Simulation summary

rhombohedral ordered Mg0.2Zn0.8O (R3m, no. 160), neutral vacancy on the Zn sublattice (V_Zn) (site 1 of 4), 30-atom cell, from the pure elements
functional: PBEsol+D3(BJ)
remark: doubtful: it includes the strain energy of another functional's geometry
formation energy: 6.19 eV

monoclinic PbCdBr4 (P2/m, no. 10), neutral vacancy on the Cd sublattice (V_Cd), 24-atom cell, from the pure elements
functional: DFT-LDA
formation energy: 3.66 eV

TiNbN2 (I41/amd), neutral Nb-on-Ti antisite, 32-atom cell, from the pure elements
functional: WC
remark: doubtful: it includes the strain energy of another functional's geometry
formation energy: 1.56 eV

orthorhombic In3Ga3PAs5 (Pmm2, no. 25), neutral vacancy on the As sublattice (V_As) (site 1 of 3), 24-atom cell, from the pure elements
functional: rSCAN
remark: doubtful: it includes the strain energy of another functional's geometry
formation energy: 2.77 eV

monoclinic HfZrTi2O8 (Cm, no. 8), neutral vacancy on the Ti sublattice (V_Ti) (site 1 of 2), 36-atom cell, from the pure elements
functional: DFT (PBEsol)
formation energy: 16.25 eV

α-NaH2N, neutral native N interstitial (N_i), 32-atom cell, from the pure elements
functional: AM05
remark: doubtful: it includes the strain energy of another functional's geometry
formation energy: 1.73 eV

tetragonal GeC3 (P-4m2, no. 115), neutral vacancy on the Ge sublattice (V_Ge), 32-atom cell, C-rich
functional: optB88-vdW
remark: doubtful: it includes the strain energy of another functional's geometry
formation energy: 3.44 eV

tetragonal Y2Pd2Pb (P4/mbm, no. 127), neutral vacancy on the Pb sublattice (V_Pb), 30-atom cell, from the pure elements
functional: MACE-MPA-0 (machine-learned potential)
formation energy: 1.97 eV